According to DFT-r2SCAN, a neutral La-on-Ag antisite defect in hexagonal Ag<sub>3</sub>LaZn<sub>2</sub> (space group P6/mmm) (simulation box of 36 atoms) has a mean outward shift of the defect site's first shell of neighbours of 0.161 Å and a largest shift of a host atom of 0.469 Å.

According to DFT-HSE06, a substitutional Cl impurity at the O site (4-fold site) in orthorhombic BaNb<sub>4</sub>O<sub>6</sub> (space group Cmmm) (1 in every 18 substituted) (remark: doubtful: it includes the strain energy of another functional's geometry) has a substitution energy of 5.9 eV.

At the MACE-MPA-0 (machine-learned potential) level, a substitutional Ga impurity at the Sn site (next to 6 Se) in trigonal SSe<sub>5</sub>Sn<sub>2</sub>Ta (space group P3m1) (1 in every 8 substituted) (remark: doubtful: it includes the strain energy of another functional's geometry) shows a substitution energy of 0.0 eV.

At the r²SCAN+SOC level, a substitutional Ag impurity at the Au site in A15 AuTa<sub>3</sub> (1 in every 8 substituted) (remark: doubtful: it includes the strain energy of another functional's geometry) shows a substitution energy of 1.4 eV.

According to AM05, the neutral O self-interstitial in α-BaO<sub>8</sub>P<sub>2</sub>Zr (36-atom supercell, referenced to the pure elements) has a defect formation energy of 1.5 eV.

According to SevenNet-0 (machine-learned potential), a substitutional Li impurity at the Ag site (site 1 of 3) in trigonal Ag<sub>2</sub>Cu (space group P-3m1) (1 in every 24 substituted) has a substitution energy of -0.6 eV.

At the DFT-PBEsol level, tetragonal FeZn<sub>2</sub> (space group I4/mmm) shows a density of states within about 0.2 eV of the Fermi level of 0.395 states/eV per atom, a mean Fermi velocity of 5.510 10⁵ m/s, a spin polarisation near the Fermi level of -9.28 % and a largest spin moment on one atom of 2.298 μB.

According to MACE-MPA-0 (machine-learned potential), tetragonal CuNi<sub>3</sub>Pt<sub>12</sub> (space group P4/mmm) has a shear modulus (Hill average) of 75.41 GPa, a Young's modulus (Hill average) of 204.3 GPa, an elastic constant C11 of 303.2 GPa, an elastic constant C12 of 199.3 GPa, an elastic constant C13 of 200.2 GPa and an elastic constant C33 of 303.9 GPa.